Computed values

| formula | symmetry | case | method | remark | result |
|---|---|---|---|---|---|
| ruthenium metal (Ru) | P6_3/mmc, no. 194 | unsupported 1.71-nm-thick nanosheet with (0001) faces, made, 8 atomic layers, with 7.9 O atoms/nm² adsorbed in an ordered layer on the top face, 300 K, current along [11-20] | PBEsol on rescaled r2SCAN geometries | not checked against measurements | ballistic Landauer conductance per width 26.9 G₀/nm; Sharvin conductance per unit area 1.23 ×10¹⁵ S/m²; ratio of ballistic conductance per cross-sectional area to that of the bulk 0.835; fraction of bulk conductivity at the same constant scattering time 0.588; fraction of the adsorbate-free film's ballistic conductance along the same lattice direction 0.796 |
| Al3Sc | Pm-3m | free-standing 0.72 nm thick (110) film, 5 atomic layers, both faces Al-terminated, 300 K, current along [1-10] | RPBE on rescaled r2SCAN geometries | not checked against measurements | ballistic conductance per unit width for a Fermi level shift of -0.2 eV 4.85 G₀/nm; ballistic conductance per unit width for a Fermi level shift of -0.1 eV 5.80 G₀/nm; ballistic conductance per unit width for a Fermi level shift of +0.1 eV 6.65 G₀/nm; ballistic conductance per unit width for a Fermi level shift of +0.2 eV 6.42 G₀/nm |
| rhodium aluminide (RhAl) | Pm-3m, no. 221 | unsupported 0.42-nm-thick nanosheet with (110) faces, made, 2 atomic layers, 300 K, current along [1-10] | r²SCAN | not checked against measurements | ballistic conductance per unit width for a Fermi level shift of -0.2 eV 5.10 G₀/nm; ballistic conductance per unit width for a Fermi level shift of -0.1 eV 5.45 G₀/nm; ballistic conductance per unit width for a Fermi level shift of +0.1 eV 5.96 G₀/nm; ballistic conductance per unit width for a Fermi level shift of +0.2 eV 6.61 G₀/nm |
| cobalt disilicide (CoSi2) | Fm-3m, no. 225 | unsupported 1.77-nm-thick nanosheet with (100) faces, made, 13 atomic layers, both faces Si-terminated, 300 K, current along [001] | r²SCAN | not checked against measurements | ballistic Landauer conductance per width 20.2 G₀/nm; Sharvin conductance per unit area 0.884 ×10¹⁵ S/m²; ratio of ballistic conductance per cross-sectional area to that of the bulk 1.12; fraction of bulk conductivity at the same constant scattering time 0.944 |
| nickel disilicide (NiSi2) | Fm-3m, no. 225 | unsupported 0.72-nm-thick nanosheet with (100) faces, made, 5 atomic layers, both faces Si-terminated, 300 K, current along [001] | RPBE on rescaled r2SCAN geometries | not checked against measurements | ballistic conductance per unit width for a Fermi level shift of -0.2 eV 9.57 G₀/nm; ballistic conductance per unit width for a Fermi level shift of -0.1 eV 9.94 G₀/nm; ballistic conductance per unit width for a Fermi level shift of +0.1 eV 9.58 G₀/nm; ballistic conductance per unit width for a Fermi level shift of +0.2 eV 9.67 G₀/nm |
| titanium disilicide (TiSi2) | Fddd, no. 70 | unsupported 1.07-nm-thick nanosheet with (001) faces, made, with a the shortest axis and c the longest, 5 atomic layers, with 5.1 H atoms/nm² adsorbed in an ordered layer on the top face, 300 K, current along [100] | r²SCAN | not checked against measurements | ballistic conductance per unit width for a Fermi level shift of -0.2 eV 6.98 G₀/nm; ballistic conductance per unit width for a Fermi level shift of -0.1 eV 6.58 G₀/nm; ballistic conductance per unit width for a Fermi level shift of +0.1 eV 5.95 G₀/nm; ballistic conductance per unit width for a Fermi level shift of +0.2 eV 7.09 G₀/nm |
| molybdenum (Mo) | Im-3m, no. 229 | unsupported 2.9-nm-thick nanosheet with (110) faces, made, 13 atomic layers, with 7.1 H atoms/nm² adsorbed in an ordered layer on the top face, 300 K, current along [001] | r²SCAN | not checked against measurements | ballistic conductance per unit width for a Fermi level shift of -0.2 eV 39.7 G₀/nm; ballistic conductance per unit width for a Fermi level shift of -0.1 eV 40.8 G₀/nm; ballistic conductance per unit width for a Fermi level shift of +0.1 eV 42.2 G₀/nm; ballistic conductance per unit width for a Fermi level shift of +0.2 eV 44.3 G₀/nm |
| CoAl | Pm-3m | free-standing 2.96 nm thick (100) film, 21 atomic layers, both faces Al-terminated, 300 K, current along [010] | GGA-PBEsol | not checked against measurements | ballistic Landauer conductance per width 20.1 G₀/nm; Sharvin conductance per unit area 0.526 ×10¹⁵ S/m²; ratio of ballistic conductance per cross-sectional area to that of the bulk 1.08; fraction of bulk conductivity at the same constant scattering time 1.03; relative contribution of the majority spin channel to the total ballistic conductance 60 % |
| elemental silver (Ag) | Fm-3m, no. 225 | unsupported 0.73-nm-thick nanosheet with (110) faces, made, 5 atomic layers, 300 K, current along [001] | RPBE on rescaled r2SCAN geometries | not checked against measurements | ballistic conductance per unit width for a Fermi level shift of -0.2 eV 6.82 G₀/nm; ballistic conductance per unit width for a Fermi level shift of -0.1 eV 7.03 G₀/nm; ballistic conductance per unit width for a Fermi level shift of +0.1 eV 7.37 G₀/nm; ballistic conductance per unit width for a Fermi level shift of +0.2 eV 7.51 G₀/nm |
| tantalum metal (Ta) | Im-3m, no. 229 | unsupported 1.82-nm-thick nanosheet with (100) faces, made, 11 atomic layers, 300 K, current along [011] | r²SCAN | not checked against measurements | ballistic conductance per unit width for a Fermi level shift of -0.2 eV 32.2 G₀/nm; ballistic conductance per unit width for a Fermi level shift of -0.1 eV 31.1 G₀/nm; ballistic conductance per unit width for a Fermi level shift of +0.1 eV 23.5 G₀/nm; ballistic conductance per unit width for a Fermi level shift of +0.2 eV 21.6 G₀/nm |
| iridium (Ir) | Fm-3m, no. 225 | unsupported 1.09-nm-thick nanosheet with (110) faces, made, 8 atomic layers, with 9.5 N atoms/nm² adsorbed in an ordered layer on the top face, 300 K, current along [001] | PBEsol + non-self-consistent spin-orbit coupling on rescaled r2SCAN geometries | not checked against measurements | ballistic Landauer conductance per width 11.6 G₀/nm; Sharvin conductance per unit area 0.831 ×10¹⁵ S/m²; ratio of ballistic conductance per cross-sectional area to that of the bulk 0.427; fraction of bulk conductivity at the same constant scattering time 0.168 |
| titanium mononitride (TiN) | Fm-3m, no. 225 | unsupported 1.48-nm-thick nanosheet with (100) faces, made, 7 atomic layers, 300 K, current along [001] | RPBE on rescaled r2SCAN geometries | not checked against measurements | ballistic Landauer conductance per width 21.5 G₀/nm; Sharvin conductance per unit area 1.12 ×10¹⁵ S/m²; ratio of ballistic conductance per cross-sectional area to that of the bulk 1.02; fraction of bulk conductivity at the same constant scattering time 0.910 |
| PtAl | P213 | free-standing 0.69 nm thick (110) film, 12 atomic layers, both faces Al-terminated and cut 0.65 Å above the next Al/Pt layer, 300 K, current along [001] | PBEsol + non-self-consistent spin-orbit coupling on rescaled r2SCAN geometries | not checked against measurements | ballistic Landauer conductance per width 4.53 G₀/nm; Sharvin conductance per unit area 0.510 ×10¹⁵ S/m²; ratio of ballistic conductance per cross-sectional area to that of the bulk 2.58; fraction of bulk conductivity at the same constant scattering time 1.96 |
| ruthenium monoaluminide (RuAl) | Pm-3m, no. 221 | unsupported 1.05-nm-thick nanosheet with (110) faces, made, 5 atomic layers, with 7.9 F atoms/nm² adsorbed in an ordered layer on the top face, 300 K, current along [001] | RPBE on rescaled r2SCAN geometries | not checked against measurements; functionals differ widely on its moments | ballistic conductance per unit width for a Fermi level shift of -0.2 eV 16.9 G₀/nm; ballistic conductance per unit width for a Fermi level shift of -0.1 eV 15.7 G₀/nm; ballistic conductance per unit width for a Fermi level shift of +0.1 eV 12.9 G₀/nm; ballistic conductance per unit width for a Fermi level shift of +0.2 eV 12.3 G₀/nm |
| wolfram (W) | Im-3m, no. 229 | unsupported 3.01-nm-thick nanosheet with (100) faces, made, 19 atomic layers, 300 K, current along [011] | RPBE on rescaled r2SCAN geometries | not checked against measurements | ballistic conductance per unit width for a Fermi level shift of -0.2 eV 24.0 G₀/nm; ballistic conductance per unit width for a Fermi level shift of -0.1 eV 25.1 G₀/nm; ballistic conductance per unit width for a Fermi level shift of +0.1 eV 25.8 G₀/nm; ballistic conductance per unit width for a Fermi level shift of +0.2 eV 25.6 G₀/nm |
| dipalladium silicide (Pd2Si) | P-62m, no. 189 | unsupported 0.55-nm-thick nanosheet with (0001) faces, made, 3 atomic layers, both faces Pd/Si-terminated and cut 1.75 Å above the next Pd/Si layer, 300 K, current along [1-100] | PBEsol on rescaled r2SCAN geometries | not checked against measurements | ballistic conductance per unit width for a Fermi level shift of -0.2 eV 2.60 G₀/nm; ballistic conductance per unit width for a Fermi level shift of -0.1 eV 3.27 G₀/nm; ballistic conductance per unit width for a Fermi level shift of +0.1 eV 6.71 G₀/nm; ballistic conductance per unit width for a Fermi level shift of +0.2 eV 6.28 G₀/nm |
| moly disilicide (MoSi2) | I4/mmm, no. 139 | unsupported 1.17-nm-thick nanosheet with (001) faces, made, 9 atomic layers, both faces Si-terminated and cut 1.29 Å above the next Mo layer, with 9.7 H atoms/nm² adsorbed in an ordered layer on the top face, 300 K, current along [010] | r²SCAN | not checked against measurements | ballistic Landauer conductance per width 5.23 G₀/nm; Sharvin conductance per unit area 0.346 ×10¹⁵ S/m²; ratio of ballistic conductance per cross-sectional area to that of the bulk 3.19; fraction of bulk conductivity at the same constant scattering time 2.16; fraction of the adsorbate-free film's ballistic conductance along the same lattice direction 1.54 |
| Pt | Fm-3m | free-standing 0.78 nm thick (100) film, 4 atomic layers, 300 K, current along [001] | r2SCAN on rescaled PBEsol geometries | not checked against measurements | ballistic Landauer conductance per width 14.3 G₀/nm; Sharvin conductance per unit area 1.41 ×10¹⁵ S/m²; ratio of ballistic conductance per cross-sectional area to that of the bulk 0.682; fraction of bulk conductivity at the same constant scattering time 0.515 |
| NiAl | Pm-3m | free-standing 1.82 nm thick (110) film, 9 atomic layers, with 8.6 O atoms/nm² adsorbed in an ordered layer on the top face, 300 K, current along [1-10] | RPBE on rescaled r2SCAN geometries | not checked against measurements | ballistic conductance per unit width for a Fermi level shift of -0.2 eV 12.7 G₀/nm; ballistic conductance per unit width for a Fermi level shift of -0.1 eV 13.3 G₀/nm; ballistic conductance per unit width for a Fermi level shift of +0.1 eV 13.8 G₀/nm; ballistic conductance per unit width for a Fermi level shift of +0.2 eV 14.0 G₀/nm |
| NbP | I41md | free-standing 0.66 nm thick (112) film, 6 atomic layers, unlike faces with the top one Nb-terminated, 300 K, current along [1-10] | RPBE on rescaled r2SCAN geometries | not checked against measurements; functionals differ widely on its moments | ballistic conductance per unit width for a Fermi level shift of -0.2 eV 2.23 G₀/nm; ballistic conductance per unit width for a Fermi level shift of -0.1 eV 3.70 G₀/nm; ballistic conductance per unit width for a Fermi level shift of +0.1 eV 3.89 G₀/nm; ballistic conductance per unit width for a Fermi level shift of +0.2 eV 3.15 G₀/nm |
| molybdenum monophosphide (MoP) | P-6m2, no. 187 | unsupported 0.8-nm-thick nanosheet with (0001) faces, made, 5 atomic layers, both faces Mo-terminated, with 5.5 Cl atoms/nm² adsorbed in an ordered layer on the top face, 300 K, current along [1-100] | RPBE on rescaled r2SCAN geometries | not checked against measurements; the adsorbed atoms are so close that they probably repel and overlap | ballistic conductance per unit width for a Fermi level shift of -0.2 eV 8.87 G₀/nm; ballistic conductance per unit width for a Fermi level shift of -0.1 eV 8.03 G₀/nm; ballistic conductance per unit width for a Fermi level shift of +0.1 eV 6.13 G₀/nm; ballistic conductance per unit width for a Fermi level shift of +0.2 eV 6.44 G₀/nm |
| aluminium (Al) | Fm-3m, no. 225 | unsupported 0.8-nm-thick nanosheet with (100) faces, made, 4 atomic layers, 300 K, current along [011] | r²SCAN | not checked against measurements | ballistic conductance per unit width for a Fermi level shift of -0.2 eV 15.6 G₀/nm; ballistic conductance per unit width for a Fermi level shift of -0.1 eV 15.6 G₀/nm; ballistic conductance per unit width for a Fermi level shift of +0.1 eV 14.9 G₀/nm; ballistic conductance per unit width for a Fermi level shift of +0.2 eV 14.5 G₀/nm |
| CoSi | P213 | free-standing 0.66 nm thick (100) film, 12 atomic layers, both faces Co/Si-terminated and cut 0.87 Å above the next Co/Si layer, with 5.2 F atoms/nm² adsorbed in an ordered layer on the top face, 300 K, current along the more conductive in-plane <100> axis | r²SCAN | not checked against measurements; magnetic here, unlike the bulk, perhaps spuriously; functionals differ widely on its moments | ballistic Landauer conductance per width 2.75 G₀/nm; Sharvin conductance per unit area 0.324 ×10¹⁵ S/m²; ratio of ballistic conductance per cross-sectional area to that of the bulk 4.94; fraction of bulk conductivity at the same constant scattering time 7.40; relative contribution of the majority spin channel to the total ballistic conductance 74 %; fraction of the adsorbate-free film's ballistic conductance along the same lattice direction 0.798 |
| gold (Au) | Fm-3m, no. 225 | unsupported 0.44-nm-thick nanosheet with (110) faces, made, 3 atomic layers, 300 K, current along [001] | PBEsol + non-self-consistent spin-orbit coupling on rescaled r2SCAN geometries | not checked against measurements | ballistic conductance per unit width for a Fermi level shift of -0.2 eV 4.26 G₀/nm; ballistic conductance per unit width for a Fermi level shift of -0.1 eV 4.47 G₀/nm; ballistic conductance per unit width for a Fermi level shift of +0.1 eV 4.78 G₀/nm; ballistic conductance per unit width for a Fermi level shift of +0.2 eV 4.90 G₀/nm |
| copper dialuminide (CuAl2) | I4/mcm, no. 140 | unsupported 1.41-nm-thick nanosheet with (110) faces, made, 13 atomic layers, both faces Al-terminated and cut 1.35 Å above the next Al layer, 300 K, current along [1-1-1] | PBEsol on rescaled r2SCAN geometries | not checked against measurements | ballistic conductance per unit width for a Fermi level shift of -0.2 eV 15.4 G₀/nm; ballistic conductance per unit width for a Fermi level shift of -0.1 eV 14.5 G₀/nm; ballistic conductance per unit width for a Fermi level shift of +0.1 eV 14.5 G₀/nm; ballistic conductance per unit width for a Fermi level shift of +0.2 eV 13.5 G₀/nm |
| tantalum monoarsenide (TaAs) | I4_1md, no. 109 | unsupported 0.69-nm-thick nanosheet with (100) faces, made, 4 atomic layers, 300 K, current along [010] | RPBE on rescaled r2SCAN geometries | not checked against measurements; very sensitive to the Fermi level | ballistic conductance per unit width for a Fermi level shift of -0.2 eV 4.63 G₀/nm; ballistic conductance per unit width for a Fermi level shift of -0.1 eV 3.41 G₀/nm; ballistic conductance per unit width for a Fermi level shift of +0.1 eV 2.01 G₀/nm; ballistic conductance per unit width for a Fermi level shift of +0.2 eV 3.57 G₀/nm |
| Al3Ti | I4/mmm | free-standing 1.93 nm thick (001) film, D022 structure, 9 atomic layers, both faces Al-terminated, 300 K, current along [110] | RPBE on rescaled r2SCAN geometries | not checked against measurements | ballistic conductance per unit width for a Fermi level shift of -0.2 eV 9.51 G₀/nm; ballistic conductance per unit width for a Fermi level shift of -0.1 eV 8.82 G₀/nm; ballistic conductance per unit width for a Fermi level shift of +0.1 eV 8.46 G₀/nm; ballistic conductance per unit width for a Fermi level shift of +0.2 eV 9.07 G₀/nm |
| nickel monosilicide (NiSi) | Pnma, no. 62 | unsupported 1.84-nm-thick nanosheet with (010) faces, made, 11 atomic layers, with 3.5 H atoms/nm² adsorbed in an ordered layer on the top face, 300 K, current along [100] | r²SCAN | not checked against measurements | ballistic Landauer conductance per width 12.0 G₀/nm; Sharvin conductance per unit area 0.505 ×10¹⁵ S/m²; ratio of ballistic conductance per cross-sectional area to that of the bulk 0.780; fraction of bulk conductivity at the same constant scattering time 0.572; fraction of the adsorbate-free film's ballistic conductance along the same lattice direction 0.828 |
| tungsten monocarbide (WC) | P-6m2, no. 187 | unsupported 1.77-nm-thick nanosheet with (10-10) faces, made, 14 atomic layers, unlike faces with the top one C-terminated, 300 K, current along [1-210] | RPBE on rescaled r2SCAN geometries | not checked against measurements; functionals differ widely on its moments | ballistic conductance per unit width for a Fermi level shift of -0.2 eV 16.3 G₀/nm; ballistic conductance per unit width for a Fermi level shift of -0.1 eV 15.0 G₀/nm; ballistic conductance per unit width for a Fermi level shift of +0.1 eV 11.6 G₀/nm; ballistic conductance per unit width for a Fermi level shift of +0.2 eV 9.84 G₀/nm |
| osmium (Os) | P6_3/mmc, no. 194 | unsupported 0.47-nm-thick nanosheet with (10-10) faces, made, 4 atomic layers, both faces Os-terminated and cut 0.79 Å above the next layer, 300 K, current along [1-210] | PBEsol + non-self-consistent spin-orbit coupling on rescaled r2SCAN geometries | not checked against measurements | ballistic conductance per unit width for a Fermi level shift of -0.2 eV 7.81 G₀/nm; ballistic conductance per unit width for a Fermi level shift of -0.1 eV 7.06 G₀/nm; ballistic conductance per unit width for a Fermi level shift of +0.1 eV 8.33 G₀/nm; ballistic conductance per unit width for a Fermi level shift of +0.2 eV 8.02 G₀/nm |
| niobium monoarsenide (NbAs) | I4_1md, no. 109 | unsupported 1.77-nm-thick nanosheet with (001) faces, made, 12 atomic layers, unlike faces with the top one Nb-terminated, with 8.3 N atoms/nm² adsorbed in an ordered layer on the top face, 300 K, current along the less conductive in-plane <100> axis | PBEsol + non-self-consistent spin-orbit coupling on rescaled r2SCAN geometries | not checked against measurements | ballistic Landauer conductance per width 6.49 G₀/nm; Sharvin conductance per unit area 0.287 ×10¹⁵ S/m²; ratio of ballistic conductance per cross-sectional area to that of the bulk 6.18; fraction of bulk conductivity at the same constant scattering time 5.37 |
| tungsten silicide (WSi2) | I4/mmm, no. 139 | unsupported 0.68-nm-thick nanosheet with (110) faces, made, 3 atomic layers, with 5.6 H atoms/nm² adsorbed in an ordered layer on the top face, 300 K, current along [1-10] | PBEsol + non-self-consistent spin-orbit coupling on rescaled r2SCAN geometries | not checked against measurements | ballistic conductance per unit width for a Fermi level shift of -0.2 eV 5.34 G₀/nm; ballistic conductance per unit width for a Fermi level shift of -0.1 eV 5.13 G₀/nm; ballistic conductance per unit width for a Fermi level shift of +0.1 eV 3.34 G₀/nm; ballistic conductance per unit width for a Fermi level shift of +0.2 eV 3.65 G₀/nm |